{"formula": "amorphous InGaZnO4 of low density (5.53 g/cm³)", "case": "Ga atom (bonded to 4 O; 2.84 Å from the defect) at an O vacancy (charge 0; the missing O was bonded to 1 In, 1 Ga and 1 Zn; nearest metals Ga at 1.5 Å, Zn at 1.7 Å, In at 2.1 Å, Ga at 2.8 Å and Ga at 3.3 Å)", "xc": "LAK on r2SCAN geometries", "remark": "such values missed their lab check; a learned potential made the glass", "quadrupole coupling C_Q of ⁷¹Ga [MHz]": 15.1}